{"formula": "Hf2ZrCN2", "sg": "Pm", "xc": "optB88-vdW", "remark": "doubtful: it includes the strain energy of another functional's geometry", "energy of mixing ΔE_mix (reference states: Hf3CN2 and Zr3CN2, both in space group P21/m) [meV atom⁻¹]": 2.098}